First-principles data

We ran r2SCAN+rVV10 on a surface Zn atom (bonded to 3 O, and to 2 O of the adsorbate; level with the adsorbate-free surface's top heavy atom) beside reacted acetylacetone (enol) (split into C5H7O2 (on Zn) and H (on O)) on clean wz-ZnO(10-10) surface (areal coverage of 0.75 per square nanometer) (remark: other products may be lower) and found that its shortest bond length Zn-O is 1.97 Å, its longest bond length Zn-O is 2.08 Å and its bond length Zn-O (to the adsorbate) is 2.08 Å.